Calculated properties

Sc3MgN (scandium magnesium nitride) (space group C2/m) by r2SCAN meta-GGA -> volume scaling exponent of the magnetic moment 1.54, inverse volume compressibility 74.0 GPa
Ti3Zn7 (space group C2/m) by r2SCAN meta-GGA -> volume scaling exponent of the magnetic moment 7.91, inverse volume compressibility 108 GPa
Bi7Ir3O18 (bismuth iridium oxide) (space group Cm) by r2SCAN meta-GGA -> volume scaling exponent of the magnetic moment 1.00, inverse volume compressibility 83.9 GPa
Ta2CrCo3 intermetallic (space group R-3m) by r2SCAN meta-GGA -> volume scaling exponent of the magnetic moment 1.85, inverse volume compressibility 219 GPa
V2Fe2Co2GaAl (space group P-4m2) by r2SCAN meta-GGA -> volume scaling exponent of the magnetic moment 2.41, inverse volume compressibility 181 GPa
MgMnSbO6 (space group P-31c) by r²SCAN+U -> volume scaling exponent of the magnetic moment 0.45, inverse volume compressibility 129 GPa
CaAg2InF8 (calcium silver indium fluoride) (space group P2/m) by r2SCAN meta-GGA -> volume scaling exponent of the magnetic moment 0.02, inverse volume compressibility 90.4 GPa
V2Mn3Si (vanadium manganese silicide) (space group Cmmm) by r2SCAN meta-GGA -> volume scaling exponent of the magnetic moment 1.31, inverse volume compressibility 105 GPa